* AuNiSn intermetallic in I4/mmm, no. 139, (001) slab, 18.8 Å thick film: r2SCAN surface energy σ 0.75 J m⁻²
* B2 CoFe in Pm-3m, (110) surface, 5.9 Å film: PBE net spin moment 2.26 μB/atom
* InBP2 in P3m1, (11-20) surface, 5.5 Å film: r2SCAN+SOC N(E) within ~0.2 eV of E_F 0.233 states/eV per atom
* zirconium tantalum carbide Zr₃TaC₄ in R3̄m, no. 166, neutral vacant Zr site (site 2 of 2), 32 atoms per supercell: PBE N(E) within ~0.4 eV of E_F 0.289 states/eV per atom
* ordered Hf₀.₅Zr₀.₅Br₂Cl₂ in P2, no. 3: PW91 (remark: doubtful: it includes the strain energy of another functional's geometry) formation enthalpy -1.72 eV per atom
* rhodium sulfide Rh₂S₃ in R3̄c, no. 167, (0001) slab, 5.3 Å thick film: PBE surface energy σ 0.91 J m⁻²
* titanium silicide TiSi₂, thin film exposing the (001) face, ~7 Å thick: PBEsol N(E) within ~0.2 eV of E_F 0.458 states/eV per atom
* TaNb₂CN₂ in Immm, no. 71, neutral vacant C site, 30 atoms per supercell: optB88-vdW N(E) within ~0.4 eV of E_F 0.414 states/eV per atom